Computed values

compound	symmetry	case	method	result
CaCdOSe	P63mc, No. 186	-	r2SCAN+rVV10	enthalpy of formation -1.8 eV atom⁻¹
cubic spinel cadmium indate	-	+2% biaxial strain in the (110) plane, other dimensions held	r2SCAN+D3(BJ)-ATM	calculated direct band gap 1.441 eV
Cd2SSe	I41/amd, No. 141	-1.5% biaxial strain in the (001) plane	HISS	V/N 21 Å³/atom
Pt2AlGaGe2	P-4m2, No. 115	-	AM05	calculated electronic band gap 0.0 eV